Zr2Ga3 (Fdd2), dilute Ta solute
functional: r²SCAN
remark: it replaces Zr
solution energy at the solubility limit: 0.38 eV
volume change: -6.6 Å³ per solute atom

monoclinic Cu2SiS3 (Cc), Ni_Cu center, site 4a at 0 0.25 0.5
functional: r2SCAN with HSE06 band edges
emission bandwidth at room temperature for hole capture by a center of charge -1: 0.25 eV

rock-salt barium sulphide, Cl_S center, in the growth that favours it most
functional: r2SCAN+rVV10 with HSE06 band edges
defect formation energy at the valence band maximum (q = +1): -2.85 eV
defect formation energy at the valence band maximum (q = 0): 0.24 eV

CaMgMnF6 (10-12) (P-31c), F termination above F and F, from the bulk band edges
functional: r2SCAN+U
VBM depth below vacuum: 7.11 eV

Rb2VO(P2O7) (P2_12_12_1), (011) surface plane, O (out of 3 O) termination above 2 O (out of 3 O) and RbO
functional: r2SCAN+U
occupied surface-state level above the bulk VBM: 1.40 eV
mean of the two principal surface stresses (tension positive): 0.2 N/m

YMn2Si2 (101) (I4/mmm), Y termination above Mn and, on the other side, Mn termination above Si
functional: r²SCAN
avg. surface energy γs: 1.92 J m-2
mean tensile surface stress τ (in-plane average): -0.6 N/m

CuBSe2 (Pna2_1), B_Se center, site 4a at 0.11 0.14 0.61, in the growth that favours it most
functional: r2SCAN with HSE06 band edges
remark: further charges may be stable
defect formation energy E^f for a mid-gap Fermi level: 2.06 eV

Ga4SnO7 (Pmn21), Cr on Ga's site, site 4b at 0.24 0.68 0.02
functional: HSE06
remark: further charges may be stable
transition level ε(+1/0) measured from the VBM: 1.27 eV
transition level ε(+1/0) measured down from the CBM: 2.63 eV
transition level ε(0/-1) measured from the VBM: 3.62 eV
transition level ε(0/-1) measured down from the CBM: 0.28 eV

La4NiO8 (Cmmm)
functional: r²SCAN
enthalpy of formation: -3.04 eV atom⁻¹

HfTeSe (C2/m)
functional: r2SCAN+rVV10
electron affinity (EA) of a single layer: 4.83 eV
monolayer thickness excluding van der Waals radii: 3.58 Å
single-layer strain on separation from the parent crystal: 0.0 %
basal spacing of the crystal: 6.56 Å
nearest atom-pair distance across the interlayer gap: 3.89 Å

thulium oxyiodide (TmOI) (P4/nmm), Zr_Tm center
functional: r2SCAN+rVV10 with HSE06 band edges
emission bandwidth at room temperature for hole capture by a center of charge 0: 0.51 eV

SrTaF7 (10-1) (P2_1/m), F termination above 2 F, from the bulk band edges
functional: r²SCAN
CBM depth below vacuum: 3.69 eV

SrLuCuSe3 (Cmcm), (011) surface, ending in Cu over Se, from the bulk band edges
functional: HSE06
VBM depth below vacuum: 5.82 eV

θ-Al2O3 (C2/m), Si on Al's site next to Si on Al's site
functional: r²SCAN
complex binding energy (energy released on pairing) for (Si_Al–Si_Al)^•• from Si_Al^• + Si_Al^•: -0.40 eV
complex binding energy (energy released on pairing) for (Si_Al–Si_Al)^× from Si_Al′ + Si_Al^•: 1.46 eV
complex binding energy (energy released on pairing) for (Si_Al–Si_Al)′′ from Si_Al′ + Si_Al′: 1.24 eV

BiSiSe3 (0001) (R-3), 3 Se termination above Si, from the bulk band edges
functional: r2SCAN+rVV10
VBM depth below vacuum: 5.41 eV

NaCl-type tin(II) telluride, dilute Ta solute
functional: r2SCAN+rVV10
remark: it replaces Sn; with a chemical potential of -0.49 eV for the replaced atom
heat of solution with respect to the pure elemental solute: 1.64 eV

4H-tin(IV) sulfide, self-trapped electron
functional: r2SCAN+rVV10
remark: no self-trapped carrier was found
polaron stabilization energy: 0.00 eV

Fe3B2 (110) (P4/mbm), Fe termination above 2 Fe
functional: r²SCAN
electron work function: 4.62 eV

CuCdAlTe3 (Cm), Si_Al center
functional: r2SCAN+rVV10 with HSE06 band edges
remark: further charges may be stable
transition level ε(+1/-1) measured from the VBM: 0.94 eV
transition level ε(+1/-1) measured down from the CBM: 0.57 eV

WRu6Al5 (021) (Cmmm), half a plane of Ru termination above Al, Ru, Al, Ru, Al, Ru and W and, on the other side, half a plane of Ru termination above Al, Ru, Al, Ru and W
functional: r²SCAN
avg. surface energy γs: 2.97 J m-2
mean tensile surface stress τ (in-plane average): 2.5 N/m

beta-thallium tellurite, H_i center, in the growth that favours it most
functional: r2SCAN+rVV10 with HSE06 band edges
defect formation energy at the valence band maximum (q = +1): -0.98 eV
defect formation energy at the valence band maximum (q = -1): 3.83 eV

Rb6InP3S14 (C2/c), Rb vacancy, site 8f at 0.09 0.12 0.09
functional: r2SCAN+rVV10 with HSE06 band edges
remark: further charges may be stable
zero-phonon line for electron capture in charge state 0: 2.17 eV
Franck-Condon shift dFC for capture of an electron by a center of charge 0: 0.84 eV
average vibrational quantum for electron capture by a centre of charge 0: 38 meV
S (Huang–Rhys, lower bound) for e⁻ capture at q = 0: 22.0
classical nonradiative multiphonon (NMP) barrier for electron capture in charge state 0: 0.52 eV
PL peak position for radiative electron capture by the 0 charge state: 1.33 eV

MgIn2N2 (10-11) (R-3m), In termination above N
functional: r²SCAN
E_surf: 1.47 J m-2

ordered W0.875Mo0.125Se2 (0001) (P-6m2), 4 Se termination above W3Mo, from the bulk band edges
functional: r2SCAN+rVV10
VBM depth below vacuum: 5.06 eV

C13H14Cl2N2Pb (P2_1/m)
functional: r2SCAN+rVV10
calculated lowest direct bandgap: 3.34 eV
calculated Eg (with SOC): 3.16 eV

fluorite-type PtGa2 (Fm-3m), (100) surface, ending in half a plane of Ga over Pt
functional: r²SCAN
electron work function: 4.12 eV

Sc3Cu2Al (P4/mmm), V_Al^× center, Al-rich
functional: r²SCAN
formation energy before geometry optimization: 2.25 eV
net moment change: 0.0 μB

zinc-blende boron arsenide, Ti hopping between interstitial positions, charge state +1, unpaired electrons: 3
functional: CCSD(T) embedded in RPA+
remark: If the spin changes on the way, to 1 unpaired electrons, the barrier in r2SCAN could be as low as 2.75 eV; If the spin changes on the way, to 1 unpaired electrons, the barrier in HSE06 could be as low as 2.76 eV; The region's orbitals weren't clearly set apart from the rest in both structures, so the two regions may not be alike; The program warned of embedding_orbital_count_uncertain; this method missed its lab check
migration energy for three-dimensional diffusion: 3.35 eV

Sr2Ir5B4 (001) (Fmmm), 2 Ir termination above Sr
functional: r²SCAN
electron work function: 4.26 eV

TiGeO4 (Cmmm), N_O center, site 4h at 0.2 0 0.5
functional: r2SCAN with HSE06 band edges
zero-phonon line for electron capture in charge state 0: 1.49 eV
Franck-Condon shift dFC for capture of an electron by a center of charge 0: 1.16 eV
average vibrational quantum for electron capture by a centre of charge 0: 68 meV
S (Huang–Rhys, lower bound) for e⁻ capture at q = 0: 17.2
classical nonradiative multiphonon (NMP) barrier for electron capture in charge state 0: 0.02 eV

BaMgBiF (102) (P4/nmm), MgF termination above Bi
functional: r2SCAN+rVV10
occupied surface-state level above the bulk VBM: 0.27 eV
mean of the two principal surface stresses (tension positive): 0.5 N/m

Y2Se3 (Fddd), (103) surface, ending in Y2Se3 over Y2Se3
functional: r2SCAN+rVV10
mean of the two principal surface stresses (tension positive): 0.6 N/m